Computed values

| Crystal | Symmetry | Theory | Volume [Å^3/atom] |
|---|---|---|---|
| Th2PoTe | Fm-3m | DFT (r2SCAN) | 29.8 |
| cubic KSnVO4 | #198 | r2SCAN+rVV10 | 18.0 |
| tetragonal PaPtP | #109 | DFT (r2SCAN) | 19.1 |
| tetragonal Li3Ba2F7 | #113 | DFT (r2SCAN) | 15.1 |
| orthorhombic CsLuF4 | #63 | r2SCAN+rVV10 | 20.8 |
| trigonal Rb2HfI6 | #164 | r2SCAN+rVV10 | 41.6 |
| rhombohedral Bi2SiTe4 | #166 | r2SCAN+rVV10 | 31.8 |
| Pb(HCO2)2 | P21212 | DFT (r2SCAN) | 13.1 |
| trigonal YAg3Sc2S6 | #162 | r2SCAN+rVV10 | 19.7 |
| triclinic Mg2ZnTeO6 | #1 | PBE0 | 11.1 |
| orthorhombic Hf3AlN | #63 | r2SCAN+rVV10 | 16.5 |
| monoclinic In2Te2S | #9 | r2SCAN+rVV10 | 33.0 |